tetragonal (P42/nmc) ZrO2 with La on 6.25% of the cation sites, Ce on 3.12% of the cation sites and compensating vacancies on 1.56% of the O sites (stress-free, one quasi-random Zr29La2CeO63 cell) was studied in HSE06 on r2SCAN+rVV10 geometries (remark: not checked against measurements), where its highest occupied state relative to that of the ferroelectric Pca2_1 phase (anion alignment) equals -0.12 eV and its ΔE_C relative to the polar Pca21 phase (aligned at the anions) equals -0.10 eV. t-Hf0.5Zr0.5O2:Ca (P42/nmc) with 9.38% Ca on the cation sublattice and 4.69% charge-compensating V_O on the O sublattice (stress-free, one quasi-random Zr15Hf14Ca3O61 cell) was studied in HSE06 on r2SCAN+rVV10 geometries (remark: not checked against measurements; a more distorted form of the stress-free polar phase is lower; the tetragonal cell is distorted, and is tetragonal only on average; nearer to cubic than to tetragonal), where its highest occupied state relative to that of the ferroelectric Pca2_1 phase (anion alignment) equals -0.13 eV and its ΔE_C relative to the polar Pca21 phase (aligned at the anions) equals 0.01 eV. monoclinic P21/c Hf0.5Zr0.5O2 with 12.5% cation-site Al doping and 3.12% of O sites vacant for charge compensation (stress-free, one quasi-random Hf14Zr14Al4O62 cell) was studied in HSE06 on r2SCAN+rVV10 geometries (remark: not checked against measurements; the polar phase is strongly distorted; a more distorted form of the stress-free polar phase is lower), where its highest occupied state relative to that of the ferroelectric Pca2_1 phase (anion alignment) equals 0.08 eV and its ΔE_C relative to the polar Pca21 phase (aligned at the anions) equals 0.48 eV. Within HSE06 on r2SCAN+rVV10 geometries, ZrO2 with the monoclinic P21/c structure and 12.5% cationic substitution by Sn (stress-free, one quasi-random Zr28Sn4O64 cell) (remark: not checked against measurements) is found to have a highest occupied state relative to that of the ferroelectric Pca2_1 phase (anion alignment) of 0.03 eV and a ΔE_C relative to the polar Pca21 phase (aligned at the anions) of -0.26 eV. Within HSE06 on r2SCAN+rVV10 geometries, P42/nmc tetragonal ZrO2:(Al,F), Al on 3.12% of cation sites, F on 1.56% of anion sites (stress-free, one quasi-random Zr31AlO63F cell) (remark: not checked against measurements) is found to have a highest occupied state relative to that of the ferroelectric Pca2_1 phase (anion alignment) of -0.14 eV and a ΔE_C relative to the polar Pca21 phase (aligned at the anions) of 0.02 eV. La/Ta-codoped HfO2 in the antipolar Pbca phase, 12.5 cation% La and 12.5 cation% Ta (stress-free, one quasi-random Hf24La4Ta4O64 cell) was studied in HSE06 on r2SCAN+rVV10 geometries (remark: not checked against measurements; the polar phase is strongly distorted), where its highest occupied state relative to that of the ferroelectric Pca2_1 phase (anion alignment) equals 0.15 eV and its ΔE_C relative to the polar Pca21 phase (aligned at the anions) equals -0.36 eV. Within HSE06 on r2SCAN+rVV10 geometries, monoclinic P21/c ZrO2 with 12.5% cation-site Bi doping and 3.12% of O sites vacant for charge compensation (stress-free, one quasi-random Zr28Bi4O62 cell) (remark: not checked against measurements; the monoclinic phase is strongly distorted) is found to have a highest occupied state relative to that of the ferroelectric Pca2_1 phase (anion alignment) of 0.15 eV and a ΔE_C relative to the polar Pca21 phase (aligned at the anions) of 0.16 eV. tetragonal HfO2 (P42/nmc) doped with nitrogen on 6.25% of the anion sites, charge-balanced by oxygen vacancies on 3.12% of the O sites (stress-free, Hf32O58N4 cell) was studied in HSE06 on r2SCAN+rVV10 geometries (remark: not checked against measurements; the tetragonal cell is distorted, and is tetragonal only on average), where its highest occupied state relative to that of the ferroelectric Pca2_1 phase (anion alignment) equals -0.08 eV and its ΔE_C relative to the polar Pca21 phase (aligned at the anions) equals 0.37 eV. Within HSE06 on r2SCAN+rVV10 geometries, antipolar Pbca-HfO2 with 6.25% of the host cations replaced by cerium (stress-free, one quasi-random Hf30Ce2O64 cell) (remark: not checked against measurements) is found to have a highest occupied state relative to that of the ferroelectric Pca2_1 phase (anion alignment) of -0.11 eV and a ΔE_C relative to the polar Pca21 phase (aligned at the anions) of 0.02 eV. Sn-doped t-HfO2 (P42/nmc, 12.5% Sn on cation sites) (stress-free, one quasi-random Hf28Sn4O64 cell) was studied in HSE06 on r2SCAN+rVV10 geometries (remark: not checked against measurements; the tetragonal cell is distorted, and is tetragonal only on average), where its highest occupied state relative to that of the ferroelectric Pca2_1 phase (anion alignment) equals 0.00 eV and its ΔE_C relative to the polar Pca21 phase (aligned at the anions) equals 0.04 eV. Within HSE06 on r2SCAN+rVV10 geometries, antipolar orthorhombic HfO2 (space group Pbca) in which lanthanum substitutes for 12.5% of the cations and fluorine for 6.25% of the anions (stress-free, one quasi-random Hf28La4O60F4 cell) (remark: not checked against measurements) is found to have a highest occupied state relative to that of the ferroelectric Pca2_1 phase (anion alignment) of -0.05 eV and a ΔE_C relative to the polar Pca21 phase (aligned at the anions) of -0.08 eV. Within HSE06 on r2SCAN+rVV10 geometries, Zr-doped t-HfO2 (P42/nmc) at 50% of cation sites, with dopants filling successive neighbouring cation planes perpendicular to the polar-phase c axis (stress-free, Hf16Zr16O64 cell) (remark: not checked against measurements) is found to have a highest occupied state relative to that of the ferroelectric Pca2_1 phase (anion alignment) of -0.20 eV and a ΔE_C relative to the polar Pca21 phase (aligned at the anions) of 0.11 eV.